Simulation summary

crystal; case; functional; remark; result
anatase TiO2; titanium monovacancy, charge -3, spin 1/2, about C2v symmetry, nucleus: O with 2 Ti at 1.98 Å, with the most spin; DFT-HSE06; this charge is never the stable one; net p spin on the atom (in its PAW sphere) 0.708 electrons
gas-phase reaction [Ti(SMe)4]2 → 2 Ti(SMe)4; -; ωB97M(2)//PBE0-D3(BJ); not checked against measurements; dissociation enthalpy at 298 K 153.5 kJ/mol